Simulation summary

Compound, Case, Functional, Remark, Result
a-InGaZnO4, "In atom (bonded to 6 O; 2.54 Å from the defect) at interstitial H (charge +1; as a hydroxyl; nearest metals Zn at 2.2 Å, In at 2.5 Å, In at 2.6 Å, Ga at 2.6 Å and In at 2.7 Å)", r2SCAN, "not checked against measurements; a learned potential made the glass; without the cell's charged background, about 0.2 eV higher per unit of positive charge; with the core hole its sign may differ", initial-state In 1s core-level binding energy shift relative to the In average in the defect-free film 0.07 eV; initial-state indium 1s core-electron binding energy minus that of the same atom without the defect 0.04 eV
amorphous SiO2 with 4.1 OH per nm², "reaction OH* + nPrCOOH → C4H7O2* + H2O (nPrCOOH = butanoic acid), 1.45 nm² cell, gas at 10 Pa", transition-state theory on rev-vdW-DF2//r²SCAN+rVV10, this method missed its lab check on sticking probabilities; one patch of a glass that a learned potential made; the slab has a lower form, "log10(r_net / s⁻¹) per site at 150 °C, competing reactions neglected 0.2; log10(r_net / s⁻¹) per site at 250 °C, competing reactions neglected -0.1; log10(r_net / s⁻¹) per site at 350 °C, competing reactions neglected -0.3; log10(r_net / s⁻¹) per site at 450 °C, competing reactions neglected -0.5"
wurtzite AlN co-doped with Zn (8.33% of cation sites) and Si (8.33% of cation sites), "(0001)-oriented film at -3% biaxial strain, single Al40Zn4Si4N48 special quasirandom structure", r²SCAN+rVV10, this method missed its lab check, "basal-plane high-frequency permittivity ε_∞,11, 3 ∥ c 4.27; out-of-plane optical dielectric constant (parallel to c) 4.57"
WF6 + AlCl3 → WClF5 + AlCl2F (gas-phase ligand exchange), -, ωB97X-D3(BJ), -, distance between the newly bonded W and Cl atoms in the first product 2.26 Å; Mayer bond order of the first product's new tungsten–chlorine bond 1.21; first product's Hirshfeld charge on tungsten 0.91 e; new Al–F bond length in the second product 1.64 Å; Mayer bond index for the Al-F bond formed in the second product 1.15; Hirshfeld charge on Al in the second product 0.64 e